First-principles data

[r2SCAN meta-GGA] Ca5(AsO4)3Cl (space group P63): high-frequency dielectric constant ε_∞ (r2SCAN) = 2.99
[r2SCAN meta-GGA] Cs2Ag2TiS4 (space group P42/mcm): high-frequency dielectric constant ε_∞ (r2SCAN) = 4.52
[r2SCAN meta-GGA] LiIn5S8 (space group F-43m): high-frequency dielectric constant ε_∞ (r2SCAN) = 6.25
[r2SCAN meta-GGA] AgZnGaTe3 (space group I-42d): high-frequency dielectric constant ε_∞ (r2SCAN) = 9.35